Computed values

- bare Cu(100), MoCl5 adsorbed on a full inhibitor layer of (dimethylamino)trimethylsilane (bound by SiMe3(NMe2) → SiC5H14N* + ½ H2; 2.0 per nm²), 1.01 nm² cell: transition-state theory on rev-vdW-DF2//r2SCAN+rVV10 (remark: not checked against measurements; the adsorbed precursor is ionized, so this holds only at about one per cell; with estimated vibrations) Arrhenius Ea for molecular desorption at 400 °C 1.30 eV, log10[k_des,mol (s⁻¹)] at 250 °C 4.3, log10[k_des,mol (s⁻¹)] at 400 °C 7.1, log10[k_des,mol (s⁻¹)] at 550 °C 8.8
- amorphous HfO2 with 6.7 OH/nm², (dimethylamino)dimethyl(3,3,3-trifluoropropyl)silane adsorbed, in-plane cell area 1.19 nm², pressure of the gas 10 Pa: transition-state theory on ωB97M-V//r2SCAN+rVV10 (remark: not checked against measurements; one patch of a glass that a learned potential made) log10 θeq of the intact molecule at 250 °C, neglecting reactions -2.7